{"compound": "GdMg15PSe15", "space_group": "I4mm, no. 107", "method": "r2SCAN", "formation energy [eV per atom]": -1.3}